- potassium neptunium sulfide (KNp<sub>2</sub>S<sub>4</sub>) in #10: HSE06 hybrid DFT computed least direct gap 1.04 eV
- HfTaNb<sub>2</sub> intermetallic in #123: r2SCAN meta-GGA plasma frequency 6.81 eV, rms Fermi velocity 4.81 ×10⁵ m/s, resistivity times mean free path 5.38 ×10⁻¹⁶ Ω m², lowest plasma frequency 5.83 eV, highest plasma frequency 7.25 eV, resistivity times mean free path along best axis 4.68 ×10⁻¹⁶ Ω m²
- yttrium scandium bromide (YScBr<sub>3</sub>) in #12: r2SCAN+rVV10 shifted to the HSE06 gap computed onset above band gap 0.19 eV, onset of direct absorption at 10 per μm 1.32 eV, direct absorption at 589 nm 36 per μm, efficiency of an ideal solar cell 0.5 μm thick by direct absorption 26.7 %
- iron rhenium oxide (FeRe<sub>2</sub>O<sub>8</sub>) in #12: HSE06 hybrid DFT sizes of the largest moments within atomic spheres (Fe) 3.48 μB
- Ir<sub>5</sub>ZnGa<sub>4</sub> intermetallic in #123: r2SCAN meta-GGA states at the Fermi level per eV per atom of its element (Ir 5d) 0.19, states at the Fermi level per eV per atom of its element (Zn 3d) 0.011, states at the Fermi level per eV per atom of its element (Ga 4s) 0.029, states at the Fermi level per eV per atom of its element (Ga 4p) 0.051
- silver zinc fluoride (AgZn<sub>3</sub>F<sub>8</sub>) in #8: r2SCAN meta-GGA mean Bader basin volume (Ag) 15.9 Å³, mean Bader basin volume (Zn) 8.8 Å³, mean Bader basin volume (F) 13.9 Å³
- Ra<sub>3</sub>Ca<sub>2</sub>Si<sub>2</sub>N<sub>6</sub> in #15: r2SCAN meta-GGA volume 18.2 Å³ per atom
- SmGa intermetallic in #63: r2SCAN meta-GGA interband ε2 (0.5 eV) 27, interband ε2 (0.75 eV) 27, interband ε2 (1 eV) 24, interband ε2 (1.25 eV) 18, interband ε2 (1.5 eV) 17, interband ε2 (2 eV) 14
- Hf3Cu4Si2 in P-62m: r2SCAN meta-GGA shear modulus 89.6 GPa, Young's modulus 227 GPa, Poisson ratio 0.26, density 10.4 g/cm³, hydrostatic bulk modulus 160 GPa, universal anisotropy index 0.42
- BiFeSbO6 in P312: r2SCAN+U reflectance (450 nm) 17 %, reflectance (550 nm) 17 %, reflectance (633 nm) 12 %, reflectance (650 nm) 11 %
- magnesium hafnium tin oxide (Mg<sub>2</sub>HfSnO<sub>6</sub>) in #146: r2SCAN+SOC r2SCAN gap with the coupling 4.67 eV
- potassium vanadium oxide (KV<sub>4</sub>O<sub>10</sub>) in #63: r2SCAN+U interband ε2 (0.5 eV) 0.00, interband ε2 (0.75 eV) 0.00, interband ε2 (1 eV) 0.94, interband ε2 (1.25 eV) 4.2, interband ε2 (1.5 eV) 1.8, interband ε2 (2 eV) 0.42
- Sr<sub>2</sub>Ag<sub>3</sub>ZnIn<sub>4</sub> intermetallic in #115: r2SCAN meta-GGA interband ε2 (3 eV) 7.5, interband ε2 (5 eV) 3.7
- Rh<sub>3</sub>Ga<sub>5</sub> intermetallic in #2: r2SCAN meta-GGA plasma frequency 1.84 eV, rms Fermi velocity 2.84 ×10⁵ m/s, resistivity times mean free path 47.5 ×10⁻¹⁶ Ω m², lowest plasma frequency 1.62 eV, highest plasma frequency 2.04 eV, resistivity times mean free path along best axis 40.4 ×10⁻¹⁶ Ω m²
- Fe<sub>2</sub>Pt<sub>3</sub>Ag intermetallic in #123: r2SCAN meta-GGA shear modulus 61.2 GPa, Young's modulus 166 GPa, Poisson ratio 0.36, density 15.2 g/cm³, hydrostatic bulk modulus 191 GPa, universal anisotropy index 0.62
- Cm(OH)2Cl in P21/m: r2SCAN meta-GGA largest spin moment within a sphere 6.49 μB